First-principles data

vdW-DF-cx gives Os (osmium) (P6_3/mmc, no. 194) (remark: without LO-TO splitting) an ω_max(Γ) of 220 cm⁻¹.
HSE06+D4 predicts that Cu2ThN2 (copper thorium nitride) (P-3, no. 147) (pressure: 6 GPa) has a computed lowest direct band-gap energy E_dir of 1.983 eV.